formula	symmetry	functional	lowest optical-branch frequency at the BZ center (negative for an imaginary mode) [cm^-1]
orthorhombic CoNi4Pd3	Cmmm, no. 65	PET-OMat-S (machine-learned potential)	92.75